Compound, Case, Method, Remark, Result
"freestanding HfO2 membrane with (001) faces and 6 cation layers, derived from the polar oIII polymorph (Pca2_1)", "c as the polar axis, biaxial strain of -1.5%, no adsorbates, positive and negative faces defined by the unrelaxed slab's polarization", r2SCAN+rVV10, "not checked against measurements; the film left that phase as it relaxed, and what it became depends on the search", "(E_slab − N·E_bulk)/(2A), with E_bulk at the same strain as the slab 1.872 J/m^2; energy relative to the unstrained bulk monoclinic (P21/c) phase 564.3 meV per cation; vacuum level of the positively polarized surface relative to the negatively polarized surface 0.00 eV"
a free-standing (111) film of 2 cation layers cut from monoclinic (P21/c) Hf0.5Zr0.5O2, "Hf and Zr in alternate planes, in-plane lattice relaxed, with areas as cut, bare", HSE06 on r2SCAN+rVV10 geometries, "not checked against measurements; the film left that phase as it relaxed, and what it became depends on the search", "surface excess energy per unit area relative to the parent crystal, averaged over both sides 0.854 J/m^2; total energy relative to the bulk m-phase (P21/c) 652.8 meV per cation; magnitude of the vacuum-level step across the film 0.00 eV"
"freestanding ZrO2 membrane with (011) faces and 8 cation layers, derived from the polar oIII polymorph (Pca2_1)", "polar axis [001], HF-covered surfaces (3 HF/38 Å² each)", r2SCAN on r2SCAN+rVV10 geometries, not checked against measurements; includes the effect of the field from its faces' net charge, "surface excess energy per unit area relative to the parent crystal and gaseous HF at 0 K, averaged over both sides -0.801 J/m^2; total energy referenced to the bulk monoclinic (P21/c) crystal and isolated HF molecules at T = 0 K -186.5 meV per cation"